Calculated properties

1. ordered Ba$_{0.75}$Sr$_{0.25}$InP (I4mm, tetragonal): SCAN+rVV10 (remark: doubtful: it includes the strain energy of another functional's geometry) E$_{f}$ -0.83 eV atom⁻¹
2. GaB$_{3}$P$_{4}$ (Amm2, orthorhombic): PET-MAD-S 1.6 (machine-learned potential) E$_{f}$ -0.18 eV atom⁻¹
3. Ag$_{2}$CdSiSe$_{2}$Te$_{2}$ (C2, monoclinic): SCAN+rVV10 (remark: doubtful: it includes the strain energy of another functional's geometry) E$_{f}$ -0.25 eV atom⁻¹
4. La$_{3}$Pd (Pnma, orthorhombic): SevenNet-l3i5 (machine-learned potential) E$_{f}$ -0.45 eV atom⁻¹
5. Mn3Fe (P63/mmc): GGA-PBEsol E$_{f}$ -0.06 eV atom⁻¹
6. orthorhombic thallous bromide, 2D slab, 1 layer thick: rev-vdW-DF2 E$_{f}$ -0.92 eV atom⁻¹
7. Ti3VAl2C2 (P-3m1): HSE06 hybrid DFT E$_{f}$ -0.79 eV atom⁻¹
8. güggenite (MgCu$_{2}$O$_{3}$): GGA-PBEsol E$_{f}$ -1.27 eV atom⁻¹
9. Mg$_{3}$Y$_{3}$CuSi$_{2}$ (P$\bar{6}$2m, hexagonal): r2SCAN meta-GGA E$_{f}$ -0.58 eV atom⁻¹
10. ordered LiIn$_{2}$BiSe$_{1.5}$S$_{0.5}$ (C2, monoclinic): PET-OMAD-S (machine-learned potential) E$_{f}$ -0.50 eV atom⁻¹
11. RuPdO$_{4}$ (Cmmm, orthorhombic): GGA-PBEsol E$_{f}$ -0.85 eV atom⁻¹
12. Ta$_{2}$RuNiSi$_{2}$ (R3m, rhombohedral): optB86b-vdW (remark: doubtful: it includes the strain energy of another functional's geometry) E$_{f}$ -0.42 eV atom⁻¹
13. ordered GeSe$_{0.25}$Te$_{0.5}$S$_{0.25}$ (Cm, monoclinic): rVV10 E$_{f}$ -0.20 eV atom⁻¹
14. PdCo$_{3}$SiGe$_{3}$ (Cm, monoclinic): GAM (remark: doubtful: it includes the strain energy of another functional's geometry) E$_{f}$ -0.15 eV atom⁻¹
15. Pb$_{2}$CdS$_{3}$ (Immm, orthorhombic): GGA-PBEsol E$_{f}$ -0.54 eV atom⁻¹
16. Cr3CoTe8 (C2/m), sheet, 1 layer: HSE06 hybrid DFT (remark: doubtful: it includes the strain energy of another functional's geometry) E$_{f}$ -0.26 eV atom⁻¹